Simulation summary

TiN (Fm-3m, #225), F randomly substituted for N, 24% of N sites, equivalent to 12.0 per 100 total lattice sites
functional: DFT-PBEsol
d_min(F–F): 2.12 Å
shortest F–N distance: 2.32 Å
shortest F–Ti distance: 1.93 Å
d_min(N–N): 2.81 Å
shortest N–Ti distance: 1.90 Å
d_min(Ti–Ti): 2.47 Å

Ta2N (P-3m1), randomly placed F atoms on N sites, 3.0 per 100 lattice sites, or 9% of the N sites
functional: DFT-PBEsol
remark: many defects may have changed form on relaxing
d_min(F–F): 2.20 Å
shortest F–N distance: 2.59 Å
shortest F–Ta distance: 2.03 Å
d_min(N–N): 2.96 Å
shortest N–Ta distance: 2.09 Å
d_min(Ta–Ta): 2.66 Å